DFT results

With HSE, we obtain for AlEuMgZn (F-43m, No. 216) (1.5 GPa) (remark: without LO-TO splitting) a top optical phonon of 235 cm-1.